Calculations on a film, in (110) orientation, of Ta2W (around 9 Å thick, {611} surface in the parent cubic setting, substitutional Mo on the outermost W sites) with GGA-PBEsol yield a workfunction of 3.8 eV. With GGA-PBEsol, we obtain for a neutral Ni monovacancy (site 2 of 3) in CoNi3Al2 [P4mm] (24-atom host supercell) a mean outward displacement of first-shell atoms from the defect site of -0.132 Å and a displacement d_max of the most displaced host atom of 0.248 Å. Calculations on a neutral Ar interstitial in CaCu2SiS4 [I-42m] (32-atom cell) with DD-r2SCANH yield a calculated largest spacing between adjacent energy levels near the Fermi level of 2.849 eV and a calculated HOMO-LUMO energy gap ΔE_HL of 2.849 eV. Calculations on Ti-site Al in B11 TiAu (on 1 of 16 sublattice sites) with r2SCAN+rVV10 yield a density of states within about 0.4 eV of the Fermi energy of 0.556 states/eV per atom. Calculations on La8P3NS3 [R-3m] with PET-OMat-S (machine-learned potential) yield a V/N of 27 Å³ per atom. With HSE, we obtain for a neutral Rh-on-Mg antisite defect in ordered Mg0.5Zn0.5Rh [P4/mmm] (32-site supercell, all Δμ = 0 relative to the elemental phases) (remark: doubtful: it includes the strain energy of another functional's geometry) a formation energy E_f of 2.0 eV. Calculations on the (11-20) surface of Mg2Au4AgAl [R-3m] (11.4 Å film) with r²SCAN yield an E_surf of 0.9 J/m^2. Calculations on Hg-site Pd in cinnabar-type HgO (on 1 of 12 sublattice sites) with LDA (remark: doubtful: it includes the strain energy of another functional's geometry) yield a substitution energy E_sub of 1.0 eV. Calculations on LaPd2Sn2(100) [C2/m] (8.4 Å thick layer) with r2SCAN+SOC yield a density of states within about 0.2 eV of the Fermi energy of 0.746 states/eV per atom. Calculations on Y2HfGa2 [P4/mbm] with r2SCAN+SOC yield a calculated electronic band gap of 0.0 eV. Calculations on a neutral Ni monovacancy (site 1 of 4) in ZrNi8Zn3 [P3m1] (36-atom host supercell) with r²SCAN yield a density of states within about 0.4 eV of the Fermi energy of 0.941 states/eV per atom. With HSE, we obtain for In-site Cd in Hf2Pd3In [P-3m1] (on 1 of 6 sublattice sites) a substitution energy E_sub of 0.4 eV.